Simulation summary

| Crystal | Symmetry | Case | Method | Remark | Result |
|---|---|---|---|---|---|
| Mn2Zr2CGe2 | I4/mmm | (100) slab, d_slab = 9.5 Å | HSE06 | - | WF 4.01 eV |
| AgVO3 | P1 | substitutional mercury on the silver site (site 2 of 4), 1-in-8 replacement | PBEsol | doubtful: it relaxed to a cell whose proportions differ from the given one's by over 8% | substitutional energy 0.53 eV |
| MgZn5O6 | C2/m | - | rigid-ion Morse (force field) | - | compression modulus 187 GPa |
| ordered NbAs0.25P0.75 | Pm | substitutional lead on the arsenic site (site 2 of 2), 1-in-4 replacement | HSE06 | doubtful: it includes the strain energy of another functional's geometry | substitutional energy 3.88 eV |
| Ba4Pt4Ga6SnPb | P1 | - | PBEsol | - | volume 24.0 Å^3/atom |
| In2AlP3 | C2 | Ru substituting for In (site 2 of 3), 1 in 16 | PBEsol | doubtful | cell spin magnetic moment 0.500 μB; maximum local spin moment 0.183 μB |
| Mg6Zn3HgS2Te8 | Cm | - | HSE06 | - | volume 30.3 Å^3/atom |
| HfPtNiZn | F-43m | neutral zinc-on-platinum antisite, relative to the pure elements, supercell of 32 atoms | HSE06 | doubtful: it includes the strain energy of another functional's geometry | E_form 1.86 eV |
| scheelite CaWO4 | - | (101) slab, d_slab = 14.2 Å | HSE06 | - | ionization potential 7.27 eV |
| Ni5Al3 | Cmmm | - | r2SCAN | - | density of states N(E) averaged over approximately EF ± 0.4 eV 0.445 states/eV per atom |
| HfTi2O6 | Cm | neutral titanium vacancy defect (site 2 of 2), relative to the pure elements, supercell of 36 atoms | HSE06 | doubtful: the cell isn't fully relaxed | E_form 16.35 eV |
| Zr2TiNi4Ge4 | Immm | - | r2SCAN | - | computed bandgap 0.00 eV |